First-principles data

compound & space group & system & method & remark & result \\
\hline
YCuSnSe2S & Cmcm & - & HSE06+SOC & - & undoped Seebeck coefficient (900 K) -300 μV/K \\
BaNpSe$_{3}$ & Pnma & - & r2SCAN+rVV10 & - & mean Bader charge (Ba) 1.46 e; mean Bader charge (Np) 1.88 e; mean Bader charge (Se) -1.12 e \\
LiBaGe$_{2}$ & Pnma & conduction electrons & HSE06+SOC & - & Seebeck coefficient at 600 K (doping 1e+18 per cm³) 2 μV/K; Seebeck coefficient at 600 K (doping 1e+19 per cm³) 2 μV/K \\
Zr$_{3}$AlC$_{2}$ MAX phase & - & conduction electrons & HSE06+SOC & - & Seebeck coefficient at 600 K (doping 1e+18 per cm³) 9 μV/K; Seebeck coefficient at 600 K (doping 1e+19 per cm³) 9 μV/K; Seebeck coefficient at 600 K (doping 1e+20 per cm³) 9 μV/K; Seebeck coefficient at 600 K (doping 1e+21 per cm³) 8 μV/K \\
bilayer nickelate La-326 & - & - & HSE06 & - & theoretical least direct gap 2.74 eV \\
CrRhPt$_{2}$ & P4/mmm & - & r2SCAN+SOC & - & magnetic anisotropy constant -2.64 MJ/m³; magnetic anisotropy energy -0.94 meV per magnetic atom \\
Mn$_{3}$OF$_{5}$ & P1 & - & r2SCAN+U shifted to the HSE06 gap & - & direct absorption at 589 nm 13 per μm \\
YCo$_{3}$O$_{6}$ & C2/m & free holes & HSE06+SOC & - & Seebeck coefficient at 900 K (doping 1e+18 per cm³) 851 μV/K; Seebeck coefficient at 900 K (doping 1e+19 per cm³) 652 μV/K; Seebeck coefficient at 900 K (doping 1e+20 per cm³) 454 μV/K; Seebeck coefficient at 900 K (doping 1e+21 per cm³) 256 μV/K \\
sodium nickel carbonophosphate & P2$_{1}$/m & T/K = 300 & r2SCAN+U & - & four phonon percent of heat carrying phonons scattering 14; tunnelling percent of conductivity 23 \\
Sc$_{3}$Cu$_{2}$Au & P$\bar{3}$m1 & gold-197 Mössbauer spectra & r2SCAN & - & quadrupole splitting (Au) -0.05 mm/s; field gradient Vzz (Au) -0.51 ×10²¹ V/m²; field gradient's asymmetry (Au) 0.00 \\
ordered AgAlSe$_{1.5}$S$_{0.5}$ & C2 & - & r2SCAN & - & rms displacement at 298 K (Ag, a) 0.180 Å; rms displacement at 298 K (Ag, b) 0.163 Å; rms displacement at 298 K (Ag, c) 0.180 Å; rms displacement at 298 K (Al, a) 0.105 Å; rms displacement at 298 K (Al, b) 0.108 Å; rms displacement at 298 K (Al, c) 0.108 Å \\
zinc monoxide & P6$_{3}$mc & In$_{\mathrm{Zn}}$ center, Wyckoff 2b, x = 1/3, y = 2/3, z = 0.17, at the chemical potential limit most favourable to the defect & r2SCAN with HSE06 band edges & further charges may be stable & formation energy with Fermi level at valence band top (charge 0) 0.46 eV \\
LaYFe10 & Pmmm & - & r2SCAN+SOC & - & magnetic anisotropy constant 0.034 MJ/m³; magnetic anisotropy energy 0.0040 meV per magnetic atom \\
a-Sr$_{0.6}$Sc$_{0.4}$O$_{1.2}$ gate dielectric on 4H-SiC & - & - & r2SCAN & a learned potential made the glass & insulator density 4.047 g/cm³; insulator's optical permittivity 3.456 \\
Ba4Fe3O10 & Cmce & - & r2SCAN+U shifted to the HSE06 gap & - & refractive index at 589 nm (along a) 1.62; refractive index at 589 nm (along b) 3.51; refractive index at 589 nm (along c) 1.61 \\
K$_{2}$AgVS$_{4}$ & Fddd & conduction electrons & HSE06+SOC & - & Seebeck coefficient at 300 K (doping 1e+18 per cm³) -732 μV/K; Seebeck coefficient at 300 K (doping 1e+19 per cm³) -533 μV/K; Seebeck coefficient at 300 K (doping 1e+20 per cm³) -334 μV/K; Seebeck coefficient at 300 K (doping 1e+21 per cm³) -134 μV/K \\
Ni$_{3}$VSe$_{3}$S & R3m & - & HSE06 & - & sizes of the largest moments within atomic spheres (Ni) 0.94 μB; sizes of the largest moments within atomic spheres (V) 0.13 μB \\
K3Tl3HgBr8 & R-3m & - & r2SCAN+rVV10 & - & field gradient Vzz (Hg) -0.33 ×10²¹ V/m²; field gradient's asymmetry (Hg) 0.00; quadrupole coupling size (Hg) 3.11 MHz; highest NQR line (Hg) 1.55 MHz \\
CsCuVCl$_{6}$ & C2 & - & r2SCAN+SOC & - & orbital moments (spins along [0.72 0 1], Cu) 0.025 μB; orbital moments (spins along [0.72 0 1], V) -0.036 μB \\
Sr$_{5}$Ca$_{3}$Mn$_{7}$TiO$_{24}$ & Cm & - & r2SCAN & - & mean field temperature 177 K; Curie Weiss temperature -280 K \\
a-Ti$_{0.9}$Si$_{0.1}$O$_{2}$ gate dielectric on 4H-SiC & - & - & r2SCAN with hybrid band edges & a learned potential made the glass; this method failed a lab check: barrier for electrons & electron barrier -0.137 eV \\
CrNi$_{6}$Ir & I4/mmm & - & r2SCAN & - & field gradient Vzz (Ir) -11.8 ×10²¹ V/m²; field gradient's asymmetry (Ir) 0.00 \\
Sm5Ir2O12 & C2/m & - & HSE06 & 4f moments left out & sizes of the largest moments within atomic spheres (Ir) 0.82 μB; sizes of the largest moments within atomic spheres (O) 0.14 μB \\
amorphous Si70La21B9 oxynitride with 41% N & - & - & r2SCAN+U with HSE06's shift & a learned potential made the glass & theoretical Tauc gap 4.690 eV; refractive index at 633 nm 1.854 \\
Ru$_{4}$Rh$_{4}$Pt & I4/mmm & - & r2SCAN & - & field gradient Vzz (Pt) -1.53 ×10²¹ V/m²; field gradient's asymmetry (Pt) 0.00 \\
Sr$_{8}$NiZn$_{2}$ & C2/m & - & r2SCAN+rVV10 & - & quadrupole coupling size (Zn) 10.2 MHz; highest NQR line (Zn) 2.83 MHz \\
KAuZrTe3 & P21/m & - & r2SCAN+rVV10 & - & quadrupole coupling size (Au) 72.7 MHz; highest NQR line (Au) 37.9 MHz \\
Gd$_{2}$Au & Pnma & gold-197 Mössbauer spectra & r2SCAN & - & quadrupole splitting (Au) -1.65 mm/s; field gradient Vzz (Au) -15.0 ×10²¹ V/m²; field gradient's asymmetry (Au) 0.48 \\
Mg$_{2}$HfO$_{4}$ & C2/m & Hf$_{\mathrm{Mg}}$ center, under the most favorable growth conditions for the defect & r2SCAN with HSE06 band edges & further charges may be stable & formation energy with Fermi level in mid gap -2.34 eV \\
Sc$_{6}$WO$_{12}$ & R$\bar{3}$ & W$_{\mathrm{Sc}}$ center & r2SCAN with HSE06 band edges & - & transition level above valence band (-2/-3) 4.57 eV; transition level below conduction band (-2/-3) 0.09 eV \\
Ag$_{2}$Au$_{7}$Ge$_{2}$ & Immm & - & r2SCAN & - & field gradient's asymmetry (Ge) 0.25 \\
C$_{22}$H$_{20}$N$_{4}$O$_{6}$ & P$\bar{1}$ & - & r2SCAN+rVV10 shifted to the HSE06 gap & - & Abbe number 11 \\